Calculated properties

With r2SCAN, we obtain for K2 Li2 Se4 Zr1 in C222 a formation energy of -1.49 eV/atom.
With r2SCAN, we obtain for Fe2NiSi in F-43m a formation energy of -0.30 eV/atom.